r2SCAN predicts that an O atom (bonded to 2 In and 1 Zn at 1.87 to 2.24 Å) in a-InGaZnO₄ (low density, 4.75 g/cc) (defect-free, quenched sample 8) (remark: such values missed their lab check; a learned potential made the glass) has a ¹⁷O quadrupole coupling C_Q (eQV_zz/h) of 4.48 MHz and an EFG asymmetry parameter η of 0.42.